## Zr2TeS [Pmc21]
DFT-PBEsol results
remark: doubtful: the cell and its end members may not have kept one structure
energy of mixing from ZrTe and ZrS in the Pnma structure: 159.7 meV/atom